Simulation summary

1. amorphous SiO2 with 4.1 OH/nm², reaction O-H* + MoO2Cl2 → O-MoO2Cl* + HCl at a full inhibitor layer of pivalic acid (bound by tBuCOOH + OH* → C5H9O2* + H2O; 2.8 per nm²), less one molecule per cell,, 1.45 nm² supercell: r2SCAN+rVV10 (remark: not checked against measurements; one patch of a glass that a learned potential made; the slab has a lower form) E_TS relative to the separated reactants 0.02 eV, ΔE‡ (from the adsorbed state) 0.68 eV, reaction energy with the products still adsorbed, referenced to the separated reactants -0.24 eV, ΔE, separated reactants → separated products -0.13 eV
2. bare TiN(100), reaction MoO2Cl2 → MoO2Cl* + Cl* at a full inhibitor layer of pyridine (bound by pyridine → C5H4N* + ½ H2; 4.5 per nm²), 1.78 nm² cell: r2SCAN+rVV10 (remark: not checked against measurements; from a constrained structure, not a true saddle; the top may be a constrained point on the way into the layer) E_TS relative to the separated reactants -0.69 eV, increase in TS energy caused by the inhibitor, relative to the uninhibited surface, each at its best site 3.26 eV
3. bare Ru(0001), reaction Hf(OiPr)4 → C12H27HfO4* + H* (by C-H scission; Hf(OiPr)4 = tetraisopropoxohafnium) at a full inhibitor layer of butanethiol (bound by BuSH → C4H9S* + ½ H2; 5.7 per nm²), less one molecule per cell,, 1.57 nm² cell: optB88-vdW//r2SCAN+rVV10 (remark: not checked against measurements; an unconfirmed saddle) E_TS relative to the separated reactants 0.01 eV, ΔE‡ (from the adsorbed state) 1.39 eV, increase in TS energy caused by the inhibitor, relative to the uninhibited surface, each at its best site 2.14 eV
4. amorphous HfO2 with 6.7 OH/nm², reaction Hf(NMe2)4 → HfC8H24N4(H)* (in which the surface's O-H bond parts, with what it took from the surface in brackets; Hf(NMe2)4 = tetrakis(dimethylamido)hafnium) at a full inhibitor layer of trimethoxy(propyl)silane (bound by Si(nPr)(OMe)3 + H* → SiC5H13O2* + CH4O; 2.5 per nm²), 1.19 nm² supercell: ωB97M-V//r2SCAN+rVV10 (remark: not checked against measurements; an unconfirmed saddle; one patch of a glass that a learned potential made) E_TS relative to the separated reactants 0.12 eV, ΔE‡ (from the adsorbed state) 0.90 eV, increase in TS energy caused by the inhibitor, relative to the uninhibited surface, each at its best site 2.76 eV
5. Al2O3 with an amorphous structure, reaction Al-O + H2 → Al-H + H-O of one molecule with one Al-O bond, one representative bond, d(Al–O) = 1.78 Å, forming ∠Al–O–Al = 129° and 136°, attacked Al bound to 5 O, leaving O to 3 Al: PBE0-D3(BJ) on r2SCAN+rVV10 geometries (remark: barely checked against measurements; a learned potential made the glass; other bonds change too; probably about 0.2 eV too low, to judge by coupled cluster on molecules; the search is unsure in glasses with a metal; the attacked bond doesn't fully break; a higher saddle may lie on the way) TS energy (relative to the isolated molecule and bare glass) 2.77 eV, E_a (from the molecule's lowest state next to the bond) 2.55 eV
6. amorphous Si3N4 with 4.3 NH2 and 4.3 NH per nm², reaction [C2H3O2]* + Mo(NtBu)2(NMe2)2 → NMe2* + [C2H3O2]Mo(NtBu)2(NMe2) (Mo(NtBu)2(NMe2)2 = bis(tert-butylimido)bis(dimethylamido)molybdenum) at a full inhibitor layer of acetic acid (bound by AcOH + NH2* → C2H3O2* + NH3; 4.3 per nm²), less one molecule per cell,, 1.16 nm² cell: rev-vdW-DF2//r2SCAN+rVV10 (remark: not checked against measurements; an unconfirmed saddle; its edge-sharing tetrahedra may be unusually reactive; one patch of a glass that a learned potential made; the slab has a lower form) E_TS relative to the separated reactants 1.55 eV, ΔE‡ (from the adsorbed state) 2.39 eV
7. bare W(110), reaction HfCp2Cl2 → Hf(C5H5)2Cl* + Cl* (HfCp2Cl2 = dichlorobis(cyclopentadienyl)hafnium) at a full inhibitor layer of acetic acid (bound by AcOH → C2H3O2* + ½ H2; 7.4 per nm²), 1.48 nm² cell: optB88-vdW//r2SCAN+rVV10 (remark: not checked against measurements; from a constrained structure, not a true saddle) E_TS relative to the separated reactants 5.60 eV, ΔE‡ (from the adsorbed state) 6.26 eV
8. clean Mo(110), reaction Mo(NtBu)2(NMe2)2 → Mo(NtBu)(NMe2)2* + NtBu* (Mo(NtBu)2(NMe2)2 = bis(tert-butylimido)bis(dimethylamido)molybdenum) at a full inhibitor layer of acetylacetone (enol) (bound by Hacac → C5H7O2* + ½ H2; 3.3 per nm²), less one molecule per cell,, 1.54 nm² supercell: r2SCAN+rVV10 (remark: not checked against measurements; from a constrained structure, not a true saddle; its electronic state is in doubt) E_TS relative to the separated reactants 3.65 eV, ΔE‡ (from the adsorbed state) 4.61 eV, increase in TS energy caused by the inhibitor, relative to the uninhibited surface, each at its best site 8.48 eV